Computed values

MACE-MPA-0 (machine-learned potential) run on Mg2Zn3S3Te2 (space group R3m, #160) finished: minimum optical phonon frequency ω_min at the Γ point (imaginary modes negative) = 28.49 1/cm
SevenNet-0 (machine-learned potential) run on ZnCd5Se3Te3 (space group Pm, #6) finished: minimum optical phonon frequency ω_min at the Γ point (imaginary modes negative) = 27.81 1/cm
GGA-PBEsol run on cubic HfO2 (space group Fm-3m) finished: minimum optical phonon frequency ω_min at the Γ point (imaginary modes negative) = 236.3 1/cm
r²SCAN run on lithium tungsten oxide (Li6WO6) (space group R-3, #148) finished: minimum optical phonon frequency ω_min at the Γ point (imaginary modes negative) = 166.0 1/cm, mean high-frequency relative permittivity = 3.379, orientationally averaged refractive index in the long-wavelength limit = 1.838, optical anisotropy Δn (ne − no) = -0.018
MACE-MPA-0+D3(BJ) (machine-learned potential) run on CaTe2O5 (space group C2/c, #15) finished: minimum optical phonon frequency ω_min at the Γ point (imaginary modes negative) = 28.81 1/cm
SevenNet-l3i5 (machine-learned potential) run on Zr4As3O (space group Cmmm, #65) finished: minimum optical phonon frequency ω_min at the Γ point (imaginary modes negative) = 38.55 1/cm
PET-OMAD-S (machine-learned potential) run on silver indium gallium telluride (Ag2InGaTe4) (space group I-42m, #121) finished: minimum optical phonon frequency ω_min at the Γ point (imaginary modes negative) = 41.62 1/cm
MEAM (force field) run on Fe-Co-Ni compound Fe5CoNi2 (space group I4/mmm, #139) finished: minimum optical phonon frequency ω_min at the Γ point (imaginary modes negative) = 122.2 1/cm
GGA-PBEsol run on Rb2Si3Te5 (space group C2/m, #12) finished: minimum optical phonon frequency ω_min at the Γ point (imaginary modes negative) = 27.70 1/cm
MACE-MPA-0 (machine-learned potential) run on CaCu2In (space group R-3m) finished: minimum optical phonon frequency ω_min at the Γ point (imaginary modes negative) = 41.77 1/cm
GGA-PBEsol run on Sr2In6Cd (space group P-3m1) finished: minimum optical phonon frequency ω_min at the Γ point (imaginary modes negative) = 39.08 1/cm
MACE-MPA-0 (machine-learned potential) run on Pt2Co4Pd (space group R3m) finished: minimum optical phonon frequency ω_min at the Γ point (imaginary modes negative) = 36.72 1/cm
SevenNet-0 (machine-learned potential) run on Cs2TiCl2Br4 (space group I4/mmm, #139) finished: minimum optical phonon frequency ω_min at the Γ point (imaginary modes negative) = 14.90 1/cm
PET-OMAD-S (machine-learned potential) run on rubidium barium chloride (RbBaCl3) (space group P4/mbm, #127) finished: minimum optical phonon frequency ω_min at the Γ point (imaginary modes negative) = -42.15 1/cm
HSE06+D3 run on Cl (elemental chlorine) (space group Cmce, #64), at 6 GPa finished: minimum optical phonon frequency ω_min at the Γ point (imaginary modes negative) = 65.12 1/cm
GGA-PBEsol run on SrAuS2 (space group R-3m) finished: minimum optical phonon frequency ω_min at the Γ point (imaginary modes negative) = 68.18 1/cm
SevenNet-0 (machine-learned potential) run on strontium hafnium bismuth oxide (Sr2HfBiO6) (space group P-1, #2) finished: minimum optical phonon frequency ω_min at the Γ point (imaginary modes negative) = 34.56 1/cm
PET-OMat-S (machine-learned potential) run on sodium lithium molybdenum oxide (Na2Li2MoO4) (space group C2/m, #12) finished: minimum optical phonon frequency ω_min at the Γ point (imaginary modes negative) = -224.4 1/cm
MACE-MPA-0 (machine-learned potential) run on lutetium osmium germanide (LuOs2Ge2) (space group I4/mmm, #139) finished: minimum optical phonon frequency ω_min at the Γ point (imaginary modes negative) = 45.76 1/cm
r²SCAN run on KGaGeO4 (space group I-4, #82) finished: minimum optical phonon frequency ω_min at the Γ point (imaginary modes negative) = 119.2 1/cm
PET-MAD-S 1.6 (machine-learned potential) run on Zn2SnSiAs4 (space group I-42m, #121) finished: minimum optical phonon frequency ω_min at the Γ point (imaginary modes negative) = 72.89 1/cm
MACE-MPA-0 (machine-learned potential) run on barium gallium tin oxide (BaGa2SnO6) (space group P4/mmm, #123) finished: minimum optical phonon frequency ω_min at the Γ point (imaginary modes negative) = -170.2 1/cm
GGA-PBEsol run on titanium tantalum carbide (Ti4TaC5) (space group I4/m, #87) finished: minimum optical phonon frequency ω_min at the Γ point (imaginary modes negative) = 212.4 1/cm
GGA-PBEsol run on Ca2CrAs3 (space group P-1) finished: minimum optical phonon frequency ω_min at the Γ point (imaginary modes negative) = 67.75 1/cm